Computed values

[MACE-MPA-0 (machine-learned potential)] Ba1 Ru2 Sb2 in I4/mmm: enthalpy of formation = -0.45 eV/atom
[MACE-MPA-0 (machine-learned potential)] Au5 In2 Ni1 in Pmm2: enthalpy of formation = -0.08 eV/atom
[r²SCAN+SOC] NbVIr10 in C2/m (remark: doubtful: it includes the strain energy of another functional's geometry): enthalpy of formation = -0.37 eV/atom
[rSCAN] MgZnW2O8 in P2: enthalpy of formation = -2.41 eV/atom
[DFT (PBEsol)] Ca3 Nb2 O9 Sn1 in P-3m1: enthalpy of formation = -2.56 eV/atom
[N12] Cu2CdPbTe4 in I-42m: enthalpy of formation = -0.12 eV/atom
[RPA@r²SCAN] Bi1 Ga1 O2 S1 in P4mm (remark: doubtful: it includes the strain energy of another functional's geometry): enthalpy of formation = -1.40 eV/atom
[MS0] ZrNiSi3 in Cmmm (remark: doubtful: it includes the strain energy of another functional's geometry): enthalpy of formation = -0.49 eV/atom
[rVV10] C5H8NO3PSe in P21/c: enthalpy of formation = -0.56 eV/atom
[DFT (PBEsol)] Mn7 Ni3 in C2/m (remark: not the ground state; doubtful): enthalpy of formation = -0.04 eV/atom
[N12] Fe1 Te4 Ti2 in C2/m: enthalpy of formation = -0.58 eV/atom
[MACE-MPA-0 (machine-learned potential)] La1 Pt2 Zn2 in I4/mmm: enthalpy of formation = -0.84 eV/atom
[r²SCAN+rVV10] Hg1 Se7 Zn6 in R3m (remark: doubtful: it includes the strain energy of another functional's geometry): enthalpy of formation = -0.72 eV/atom
[DFT (PBEsol)] F6 Mg1 Mo1 in Fm-3m: enthalpy of formation = -2.85 eV/atom
[PET-OMat-S (machine-learned potential)] Ba4 Bi5 Sn2 in P2/m: enthalpy of formation = -0.66 eV/atom
[MACE-MPA-0 (machine-learned potential)] Ga1 La1 O4 Sr1 in I4mm: enthalpy of formation = -2.87 eV/atom
[DFT (r2SCAN)] Cs3 Rb1 Se2 in Ibam: enthalpy of formation = -1.28 eV/atom
[hybrid DFT (HSE06)] Hg1 Mg1 S3 Zn1 in Imm2: enthalpy of formation = -0.89 eV/atom
[PET-OMat-S (machine-learned potential)] Pt1 Si3 Zr1 in P2/m: enthalpy of formation = -0.63 eV/atom
[DFT (PBEsol)] Hg2SnSiAs4 in Aem2: enthalpy of formation = 0.05 eV/atom
[DFT-LDA] Cd2 S3 Se1 Zn2 in P3m1: enthalpy of formation = -0.72 eV/atom
[DFT-LDA] K2PtI3Br in Amm2: enthalpy of formation = -1.32 eV/atom
[rev-vdW-DF2] Hf3S4SeTe in P3m1: enthalpy of formation = -1.50 eV/atom
[PET-OMat-S (machine-learned potential)] Lu2 S1 Se2 in Immm: enthalpy of formation = -1.90 eV/atom